First-principles data

| crystal | symmetry | system | method | remark | result | experimental value |
|---|---|---|---|---|---|---|
| LaCdGaTiO$_{6}$ | Pc | - | r2SCANh | - | ε(0) 37.1 | - |
| MgZnSn3O8 | P63mc | - | HSE06 hybrid DFT | - | average volume per atom 12.1 A^3/atom | - |
| Sc$_{2}$SiS | Cmcm | - | r2SCAN meta-GGA | - | net spin moment 0.00 μB/atom | - |
| HoPd2B2C | I4/mmm | - | r2SCAN meta-GGA | 4f moments left out | net spin moment 0.00 μB/atom | - |
| Ag₄Pd₅Sm | P4/mmm, No. 123 | - | r2SCAN meta-GGA | - | density ρ 10.91 g/cm3; E$_{hull}$ (compound itself excluded from the hull) 12 meV per atom; density of states at the Fermi level 0.28 per eV per atom | - |
| Pb$_{2}$Cu$_{3}$PdO$_{7}$ | P2/m | - | r2SCAN meta-GGA | - | calculated minimum direct band gap 0.49 eV; calculated band-gap energy (incl. SOC) 0.44 eV | - |
| Fe$_{2}$Rh$_{3}$Al | P$\bar{3}$m1 | - | r2SCAN meta-GGA | - | maximum atomic magnetic moment μ$_{max}$ 3.41 μB; spontaneous magnetization 1.30 T; abs(P(E$_{F}$)) 77 %; ferromagnetic stabilization energy relative to the lowest competing magnetic order 7 meV per magnetic atom | - |
| Co4Sn3Sb6S3 | R-3 | (01-12) surface, no spin | r2SCAN meta-GGA | may be polar | surface energy 0.93 J m-2 | - |
| Li2MnF4 | Pmmn | - | r2SCAN+U | - | density ρ 2.80 g/cm3; E$_{hull}$ (compound itself excluded from the hull) 103 meV per atom | - |
| ZnO | F-43m | - | r2SCAN meta-GGA | - | net spin moment 0.00 μB/atom | ZnO (P63mc): saturation moment per atom = 0.0045 μB (298 K, defect-induced magnetism, 480 nm thick film, maximum versus thickness; bulk is diamagnetic, SQUID magnetometry) |
| YSi3 | I4/mmm | - | r2SCAN meta-GGA | - | shear modulus G 54 GPa; elastic modulus 136 GPa | - |
| Sc4Ni2Rh2SnTe3 | Cmm2 | - | Meep, on r2SCAN with the gap of HSE06 | - | extinction ratio of the wire grid at 365 nm 35.7 dB; wire-grid transmission for the passed polarisation at 365 nm 63 % | - |
| BiNiO$_{3}$ | R3 | temperature: 300 | Boltzmann equation in PET-OMat, on a structure that the potential relaxed and DFT didn't | - | directionally averaged lattice contribution to the thermal conductivity at 300 K (MLFF + BTE) 4.28 W m-1 K-1; MLIP-BTE lattice thermal conductivity κ$_{L}$ in the best-conducting direction at 300 K 4.51 W m-1 K-1; lowest principal lattice thermal conductivity (LTC) at 300 K from a phonon BTE calculation with a machine learning potential (MLP) 3.81 W m-1 K-1; ratio of maximum to minimum directional lattice thermal conductivity at 300 K from the Boltzmann transport equation with a machine learning interatomic potential 1.18; κ$_{L}$,avg (300 K, isotopically pure, BTE, MLIP) 4.28 W m-1 K-1; average phonon broadening relative to mode frequency at 300 K from the BTE with a machine-learning force field 2.88 % | - |
| CsDyCdTe$_{3}$ | Cmcm | temperature: 300 | r2SCAN+rVV10 | - | lattice thermal conductivity along [001] at 300 K obtained by solving the BTE with r2SCAN force constants 1.12 W m-1 K-1 | - |
| GaGe$_{2}$SbTe$_{6}$ | P312 | - | r2SCAN+rVV10 | - | net spin moment 0.00 μB/atom | - |
| Hg2In4Sn3 | I4/mmm | (118) surface | r2SCAN meta-GGA | - | electron work function 4.09 eV | - |